First-principles data

HoCoIn5 (space group P4/mmm) was studied in r²SCAN, where its calculated density equals 8.68 g/cm³, its signed distance to the hull of all other phases (positive above) equals 0 meV/atom and its DOS at the Fermi level equals 0.33 per eV per atom.
Within GW (G₀W₀@r²SCAN), ThC₂N₄ (space group I4/mcm, No. 140) (start: r²SCAN) is found to have a theoretical band gap of 3.57 eV.
LiBeAs (space group Pnma) was studied in HSE06+D3, where its magnetic moment per atom equals 0.00 Bohr magnetons per atom.
Within the Bethe-Salpeter equation (on r²SCAN's bands), SrSn3F8 (space group P4mm) is found to have a BSE-calculated electron–hole binding energy of the lowest-lying spin-singlet exciton of 0.608 eV, an energy offset ΔE of the lowest optically bright exciton from the lowest singlet state of 0.000 meV, an energy spacing from the lowest singlet exciton (S_1) to the first nondark one of 0.000 meV, a first bright exciton's total oscillator strength of 2.62 per nm³, a polarization-maximized oscillator strength of the lowest bright excitonic transition of 3.9 per nm³ and an E(S_1) − E(T_1) of 330.1 meV.
Within phonons alone in PBEsol, at 300 K, TcGe (space group P213) is found to have an electron λ_mfp(300 K) of 2.5 nm.
Os₈Y₃B₆ (space group Fmmm, No. 69) was studied in r²SCAN, where its bulk modulus K equals 223 GPa.
Within PBEsol, of the electrons alone, at long wavelengths, β-B₂O₃ (space group Cmc2₁, No. 36) is found to have a RI of 1.743 and a birefringence of 0.042. Measurements on B2O3 (amorphous) find a refractive index of 1.48. Measurements on B2O3 (hexagonal, P3121) find a size of the birefringence of 0.033.
BAsH₄ (space group Amm2, No. 38) was studied in r²SCAN+rVV10, where its calculated density equals 2.31 g/cm³, its signed distance to the hull of all other phases (positive above) equals 14 meV/atom and its cohesive energy E_c equals 3.15 eV per atom.